Calculations on Mn1 Ru5 Sc6 [Immm] with r2SCAN yield an average Bader volume per Sc atom of 10.3 Å3, an average Bader volume per Mn atom of 18.7 Å3 and an average Bader volume per Ru atom of 23.9 Å3.

With r2SCAN+rVV10, we obtain for C6H8Cl2N2O2Zn [Pc] an average Bader volume per N atom of 11.1 Å3, an average Bader volume per H atom of 5.9 Å3, an average Bader volume per Zn atom of 11.5 Å3, an average Bader volume per C atom of 8.8 Å3, an average Bader volume per O atom of 17.0 Å3 and an average Bader volume per Cl atom of 33.5 Å3.

Calculations on Al6 Sc5 Ti1 [Immm] with r2SCAN yield an average Bader volume per Sc atom of 12.5 Å3, an average Bader volume per Ti atom of 14.2 Å3 and an average Bader volume per Al atom of 24.4 Å3.

Calculations on Au1 O6 Pt2 Zn1 [Cmmm] with r2SCAN yield an average Bader volume per Zn atom of 9.9 Å3, an average Bader volume per Pt atom of 13.7 Å3, an average Bader volume per Au atom of 17.1 Å3 and an average Bader volume per O atom of 10.3 Å3.

Calculations on NaLiGe2Br6 [C2/c] with r2SCAN+rVV10 yield an average Bader volume per Na atom of 9.4 Å3, an average Bader volume per Li atom of 4.1 Å3, an average Bader volume per Ge atom of 19.0 Å3 and an average Bader volume per Br atom of 39.2 Å3.

With r2SCAN+rVV10, we obtain for Bi2 Ge2 Sr5 [Cmce] an average Bader volume per Sr atom of 22.3 Å3, an average Bader volume per Ge atom of 43.3 Å3 and an average Bader volume per Bi atom of 56.9 Å3.

With r2SCAN+U, we obtain for Ac2 Co1 Fe1 O6 [P4/mmm] an average Bader volume per Co atom of 7.1 Å3, an average Bader volume per Fe atom of 7.0 Å3, an average Bader volume per Ac atom of 19.5 Å3 and an average Bader volume per O atom of 11.3 Å3.

With r2SCAN, we obtain for stannite copper manganese tin selenide [I-42m] an average Bader volume per Cu atom of 15.4 Å3, an average Bader volume per Mn atom of 15.5 Å3, an average Bader volume per Sn atom of 21.9 Å3 and an average Bader volume per Se atom of 30.3 Å3.

With r2SCAN, we obtain for Ag7 Sn2 Zn2 [Cm] an average Bader volume per Ag atom of 18.5 Å3, an average Bader volume per Zn atom of 14.3 Å3 and an average Bader volume per Sn atom of 21.7 Å3.

With r2SCAN+rVV10, we obtain for Br8 Cs1 Rb2 Tc1 [P2/m] an average Bader volume per Cs atom of 40.4 Å3, an average Bader volume per Rb atom of 26.0 Å3, an average Bader volume per Tc atom of 13.9 Å3 and an average Bader volume per Br atom of 36.3 Å3.

Calculations on Ca4Mn3O10 [Pbca] with r2SCAN+U yield an average Bader volume per Ca atom of 11.2 Å3, an average Bader volume per Mn atom of 6.5 Å3 and an average Bader volume per O atom of 12.0 Å3.

Calculations on NiRh3Ga4 [Fmmm] with r2SCAN yield an average Bader volume per Ni atom of 12.2 Å3, an average Bader volume per Rh atom of 16.3 Å3 and an average Bader volume per Ga atom of 11.2 Å3.